step in which adsorbed CH₃C(C)CH₂ and adsorbed O react to give adsorbed CH₃C(C)CH and adsorbed OH on W(110); RPBE//rev-vdW-DF2; activation barrier from the separately adsorbed reactants: 1.29 eV
step in which adsorbed Mo(OH)F₄ and adsorbed H react to give adsorbed MoF₄ and adsorbed H₂O on Mo(110); RPBE//rev-vdW-DF2 (remark: a lower path, on which other bonds change too, may exist); activation barrier from the separately adsorbed reactants: 1.75 eV